DFT results

1. WMo3SeTe7, 2D sheet: DFT-r2SCAN calculated band gap 0.00 eV
2. InVP2I2 (space group P-6m2), +1% biaxial strain in the (0001) plane: PBE+D3(BJ) lattice constant a 3.802 Å, lattice constant c 12.27 Å, density 5.207 g/cm³, mean distance to the nearest neighbour 2.675 Å, shortest distance from V to its first shell of neighbours 2.453 Å, longest distance from V to its first shell of neighbours 2.453 Å